{"compound": "amorphous HfO2 with 6.7 OH per nm²", "system": "reaction O-H* + HfCp(NMe2)3 → O-Hf(C5H5)(NMe2)2* + HNMe2 (HfCp(NMe2)3 = (cyclopentadienyl)tris(dimethylamido)hafnium) at a full inhibitor layer of ethanethiol (bound by EtSH + OH* → C2H5S* + H2O; 3.3 per nm²), less one molecule per cell,, 1.19 nm² cell, gas at 10 Pa", "method": "transition-state theory on HSE06-D3(BJ)//r2SCAN+rVV10", "remark": "not checked against measurements; a lower path may exist; a spectator ligand has slipped on or left its metal; one patch of a glass that a learned potential made; with estimated vibrations", "log10 of the net rate per site in s⁻¹, ignoring competing reactions (150 °C)": -8.6, "log10 of the net rate per site in s⁻¹, ignoring competing reactions (250 °C)": -7.4, "log10 of the net rate per site in s⁻¹, ignoring competing reactions (350 °C)": -7.3}
{"compound": "amorphous InGaZnO4", "system": "In atom (neighbours O at 2.09, 2.13, 2.17 and 2.20 Å; nearest metal In at 3.14 Å; 2.19 Å from the defect) with the most spin in its sphere at an O vacancy (charge +1; the missing O was bonded to 2 In, 1 Ga and 1 Zn; nearest metals In at 2.1 Å, In at 2.2 Å, Ga at 2.4 Å, Zn at 2.5 Å and In at 3.2 Å)", "method": "LAK on r2SCAN geometries", "remark": "not checked against measurements; a learned potential made the glass; the isotropic part lacks core polarization; this form is never the stable one in HSE06", "isotropic ¹¹⁵In hyperfine coupling [MHz]": 2470, "principal ¹¹⁵In hyperfine value (smallest in size) [MHz]": 2405, "principal ¹¹⁵In hyperfine value (middle in size) [MHz]": 2410, "principal ¹¹⁵In hyperfine value (largest in size) [MHz]": 2595}
{"compound": "α-quartz SiO2(0001) with a geminal silanol density of 9.7 nm⁻²", "system": "Ta atom (bonded to 5 Cl, and to O of the surface) of intact adsorbed TaCl5, coverage = 0.70/nm2", "method": "r2SCAN on r2SCAN+rVV10 geometries", "Bader charge of Ta (ground state) [e]": 2.57, "Bader charge of Ta (with the core hole, counting its charge) [e]": 2.28, "adsorbate's gain of Bader electrons with the core hole (which overstates the charge transfer)": 0.15}
{"compound": "surface reaction between Al(CH3)3I* and MoI3* giving Al(CH3)2I* and Mo(CH3)I3* on molybdenum (110)", "method": "r2SCAN+rVV10//rev-vdW-DF2", "remark": "the same calculation in rev-vdW-DF2 missed its lab check; an adsorbate has partly split; a pose with a barely broken bond is lower; a bond is so stretched that an adsorbate may be little more than its pieces; close to its periodic image, so may depend on the cell's size; the barrier may be far too high, as the path may not begin at the reactant's lowest pose; only an estimate, as no saddle converged; a reactant or product has no intact minimum", "activation barrier from the separately adsorbed reactants [eV]": 0.62}